First-principles data

| Compound | Space group | Method | Result |
|---|---|---|---|
| OsK3H7 | Fmm2 | r2SCAN meta-GGA | mean Bader charge (K) 0.81 e; mean Bader charge (Os) 0.47 e; mean Bader charge (H) -0.41 e |
| orthorhombic NiNdO3 | - | r²SCAN+U | mean Bader charge (Nd) 2.22 e; mean Bader charge (Ni) 1.44 e; mean Bader charge (O) -1.22 e |
| LaRh6Ge3As | P-6m2 | r2SCAN meta-GGA | mean Bader charge (La) 1.57 e; mean Bader charge (Rh) -0.38 e; mean Bader charge (Ge) 0.19 e; mean Bader charge (As) 0.13 e |
| Ga2Zn3La3 | Cmcm | r2SCAN meta-GGA | mean Bader charge (La) 1.28 e; mean Bader charge (Zn) -0.68 e; mean Bader charge (Ga) -0.90 e |
| SrSeO4 | I4_1/amd | r2SCAN meta-GGA | mean Bader charge (Sr) 1.71 e; mean Bader charge (Se) 3.01 e; mean Bader charge (O) -1.18 e |
| Cu6Pd12Co | R-3 | r2SCAN meta-GGA | mean Bader charge (Co) 0.61 e; mean Bader charge (Pd) -0.18 e; mean Bader charge (Cu) 0.25 e |
| W2Nb2Ta | Cmcm | r2SCAN meta-GGA | mean Bader charge (Ta) 0.49 e; mean Bader charge (Nb) 0.51 e; mean Bader charge (W) -0.75 e |
| In2ZnRh4Ni | P4/mmm | r2SCAN meta-GGA | mean Bader charge (Ni) 0.27 e; mean Bader charge (Rh) -0.54 e; mean Bader charge (Zn) 0.46 e; mean Bader charge (In) 0.72 e |
| Al3MnSc4 | Pmmm | r2SCAN meta-GGA | mean Bader charge (Sc) 1.31 e; mean Bader charge (Mn) -1.16 e; mean Bader charge (Al) -1.35 e |
| PdPt7Si2 | I4/mmm | r2SCAN meta-GGA | mean Bader charge (Pd) 0.17 e; mean Bader charge (Pt) -0.53 e; mean Bader charge (Si) 1.77 e |
| Pt7Y3Si4 | C2/m | r2SCAN meta-GGA | mean Bader charge (Y) 1.81 e; mean Bader charge (Pt) -1.19 e; mean Bader charge (Si) 0.72 e |
| PdCo2Hf2 | P4/mbm | r2SCAN meta-GGA | mean Bader charge (Hf) 1.56 e; mean Bader charge (Co) -1.05 e; mean Bader charge (Pd) -1.01 e |
| FeRh2Ir9 | P4/mmm | r2SCAN meta-GGA | mean Bader charge (Fe) 0.90 e; mean Bader charge (Rh) 0.17 e; mean Bader charge (Ir) -0.14 e |
| Cs2TiSeS2 | Cmcm | r²SCAN+rVV10 | mean Bader charge (Cs) 0.80 e; mean Bader charge (Ti) 1.80 e; mean Bader charge (Se) -1.12 e; mean Bader charge (S) -1.14 e |
| Mg3AuBi | P21/m | r2SCAN meta-GGA | mean Bader charge (Mg) 1.50 e; mean Bader charge (Au) -2.24 e; mean Bader charge (Bi) -2.26 e |
| Bi2Sn2Au3 | C2/m | r²SCAN+rVV10 | mean Bader charge (Au) -0.70 e; mean Bader charge (Sn) 0.51 e; mean Bader charge (Bi) 0.53 e |
| NbOI2Cl | C2 | r²SCAN+rVV10 | mean Bader charge (Nb) 2.33 e; mean Bader charge (O) -1.09 e; mean Bader charge (I) -0.32 e; mean Bader charge (Cl) -0.61 e |
| NiCo2La2 | C2/m | r2SCAN meta-GGA | mean Bader charge (La) 1.12 e; mean Bader charge (Co) -0.70 e; mean Bader charge (Ni) -0.83 e |
| NbSn5 | Pmma | r2SCAN meta-GGA | mean Bader charge (Nb) 0.64 e; mean Bader charge (Sn) -0.13 e |
| Cu3PtLa2 | Fmmm | r2SCAN meta-GGA | mean Bader charge (La) 1.52 e; mean Bader charge (Pt) -1.43 e; mean Bader charge (Cu) -0.54 e |
| Sn2GaInSr3 | Imm2 | r2SCAN meta-GGA | mean Bader charge (Sr) 1.36 e; mean Bader charge (In) -0.63 e; mean Bader charge (Ga) -0.69 e; mean Bader charge (Sn) -1.38 e |
| C12H12F12 | P-1 | r²SCAN+rVV10 | mean Bader charge (C) 0.62 e; mean Bader charge (H) 0.05 e; mean Bader charge (F) -0.67 e |
| Cs6GaAs3 | P21/m | r²SCAN+rVV10 | mean Bader charge (Cs) 0.66 e; mean Bader charge (Ga) 0.42 e; mean Bader charge (As) -1.47 e |
| SnCu2Te3 | Imm2 | r²SCAN+rVV10 | mean Bader charge (Cu) 0.20 e; mean Bader charge (Sn) 0.73 e; mean Bader charge (Te) -0.38 e |
| MoSb4O12 | I4/mmm | r²SCAN+U | mean Bader charge (Mo) 2.37 e; mean Bader charge (Sb) 3.16 e; mean Bader charge (O) -1.25 e |
| Ga4RhCo3 | Pmmm | r2SCAN meta-GGA | mean Bader charge (Co) -0.29 e; mean Bader charge (Rh) -0.79 e; mean Bader charge (Ga) 0.41 e |
| MgYB14 | Imma | r2SCAN meta-GGA | mean Bader charge (Y) 1.74 e; mean Bader charge (Mg) 1.68 e; mean Bader charge (B) -0.24 e |
| BaY2S4 | Pnma | r²SCAN+rVV10 | mean Bader charge (Ba) 1.48 e; mean Bader charge (Y) 2.04 e; mean Bader charge (S) -1.39 e |
| Pd5Sr2Si4 | Cmce | r2SCAN meta-GGA | mean Bader charge (Sr) 1.43 e; mean Bader charge (Pd) -0.80 e; mean Bader charge (Si) 0.28 e |
| Al2InMg5 | I4/mcm | r2SCAN meta-GGA | mean Bader charge (Mg) 1.39 e; mean Bader charge (In) -2.67 e; mean Bader charge (Al) -2.14 e |
| C20H12N4S2Se2 | P2_1/c | r²SCAN+rVV10 | mean Bader charge (C) 0.07 e; mean Bader charge (H) 0.06 e; mean Bader charge (N) -1.17 e; mean Bader charge (Se) 1.03 e; mean Bader charge (S) 0.21 e |
| ZnH2Se2O6 | P2_1/c | r2SCAN meta-GGA | mean Bader charge (Zn) 1.45 e; mean Bader charge (H) 0.65 e; mean Bader charge (Se) 2.10 e; mean Bader charge (O) -1.16 e |